Calculated properties

ordered Mg0.6Hg0.4O (space group Immm, #71) was studied in GGA-PBEsol, where its density of states within about 0.2 eV of the Fermi level equals 0.116 states/eV per atom.

MgCrF6 (space group R-3, #148) was studied in GGA-PBEsol (remark: without LO-TO splitting), where its top optical phonon equals 650 cm⁻¹.

Within GGA-PBEsol, LiCrSe2 (space group R3m, #160) (remark: without LO-TO splitting) is found to have a top optical phonon of 403 cm⁻¹.

Within r²SCAN, Al2CS (space group P-4m2, #115) is found to have a calculated band gap of 0.80 eV.

Within SevenNet-0 (machine-learned potential), CeScSi (space group I4/mmm) (-2% biaxial strain in the (001) plane) is found to have a lowest optical phonon at the zone centre (negative if imaginary) of 63.17 cm⁻¹.

Within rMS-RPBEl, Pd2InF8 (space group C2/m, #12) (-1% [010] uniaxial strain) is found to have a density of states within about 0.4 eV of the Fermi level of 0.225 states/eV per atom.

Sc2HfIr2 (space group P-3m1, #164) (+2.25% strain along [11-20], no Poisson relaxation) was studied in HSE12s, where its calculated band gap equals 0.00 eV.

Within GGA-PBEsol, CoCu2 (space group P-62m, #189) is found to have a volume of 11.2 Å³ per atom.